Computed values

crystal & system & theory & remark & result \\
\hline
methylated amorphous SiO$_2$ as a model for SiOCH, with 2.8 Si–CH$_3$ nm⁻² and 1.4 OH nm⁻² & tricarbonyl(1,3-cyclohexadiene)ruthenium adsorbed on a full inhibitor layer of acetic acid (bound by AcOH + OH* → C2H3O2* + H2O; 0.7 per nm²), cell footprint 1.45 nm², gas pressure set to 10 Pa & transition-state theory on HSE06-D3(BJ)//r2SCAN+rVV10 & not checked against measurements; one patch of a glass that a learned potential made; the slab may have a lower form; with estimated vibrations & log10 of the equilibrium fractional coverage by the intact molecule at 250 °C, ignoring reactions -8.6 \\
bare TiN(100) slab & MoO2Cl2 adsorbed on a full inhibitor layer of pyrrole (bound by pyrrole → C4H4N* + ½ H2; 3.9 per nm²), less one molecule per cell,, cell footprint 1.78 nm², gas pressure set to 10 Pa & transition-state theory on r2SCAN+rVV10 & not checked against measurements; with estimated vibrations & log10 of the equilibrium fractional coverage by the intact molecule at 400 °C, ignoring reactions 0.0 \\
amorphous Al2O3 with 7.2 OH per nm² & dicarbonyl(methylcyclopentadienyl)(nitrosyl)molybdenum adsorbed on a full inhibitor layer of bis(dimethylamino)dimethylsilane (bound by SiMe2(NMe2)2 + H* → SiC4H12N* + C2H7N; 1.8 per nm²), less one molecule per cell,, 1.11 nm² cell, gas at 10 Pa & transition-state theory on ωB97M-V//r2SCAN+rVV10 & not checked against measurements; one patch of a glass that a learned potential made; the slab has a lower form; with estimated vibrations & log10 of the equilibrium fractional coverage by the intact molecule at 250 °C, ignoring reactions -3.4 \\
0.25 ML O(hcp)/Ru(0001) in the (2×2) phase & RuO4 adsorbed, cell footprint 1.01 nm², gas pressure set to 10 Pa & transition-state theory on rev-vdW-DF2//r2SCAN+rVV10 & not checked against measurements; a lower, reacted state exists & log10 of the equilibrium fractional coverage by the intact molecule at 250 °C, ignoring reactions 0.0 \\
clean Mo(110) surface & MoCl5 adsorbed on a full inhibitor layer of thiophene (bound by thiophene → C4H4S*; 2.6 per nm²), less one molecule per cell,, cell footprint 1.54 nm², gas pressure set to 10 Pa & transition-state theory on optB88-vdW//r2SCAN+rVV10 & not checked against measurements; with estimated vibrations & log10 of the equilibrium fractional coverage by the intact molecule at 400 °C, ignoring reactions 0.0 \\
amorphous Si$_3$N$_4$ with surface densities of 4.3 NH$_2$ and 4.3 NH per nm² & butyltrihydroxysilane adsorbed, cell footprint 1.16 nm², gas pressure set to 10 Pa & transition-state theory on optB88-vdW//r2SCAN+rVV10 & not checked against measurements; one patch of a glass that a learned potential made; the slab has a lower form & log10 of the equilibrium fractional coverage by the intact molecule at 250 °C, ignoring reactions -2.0 \\
amorphous HfO$_2$ with 6.7 OH per 100 Å² of surface & (cyclopentadienyl)tris(dimethylamido)hafnium adsorbed on a full inhibitor layer of hexafluoroacetylacetone (enol) (bound by Hhfac + OH* → C5HO2F6* + H2O; 2.5 per nm²), cell footprint 1.19 nm², gas pressure set to 10 Pa & transition-state theory on HSE06-D3(BJ)//r2SCAN+rVV10 & not checked against measurements; one patch of a glass that a learned potential made; with estimated vibrations & log10 of the equilibrium fractional coverage by the intact molecule at 250 °C, ignoring reactions -10.2 \\
bare W(110) & trimethylaluminium adsorbed on a full inhibitor layer of (dimethylamino)trimethylsilane (bound by SiMe3(NMe2) → SiC5H14N* + ½ H2; 2.0 per nm²), 1.48 nm² cell, gas at 10 Pa & transition-state theory on optB88-vdW//r2SCAN+rVV10 & not checked against measurements; with estimated vibrations & log10 of the equilibrium fractional coverage by the intact molecule at 250 °C, ignoring reactions -7.1 \\
amorphous Ta$_2$O$_5$ with 4.7 OH per 100 Å² of surface & MoOCl4 adsorbed, cell footprint 1.27 nm², gas pressure set to 10 Pa & transition-state theory on rev-vdW-DF2//r2SCAN+rVV10 & not checked against measurements; includes a surface proton's move; one patch of a glass that a learned potential made; the slab has a lower form & log10 of the equilibrium fractional coverage by the intact molecule at 250 °C, ignoring reactions -0.5 \\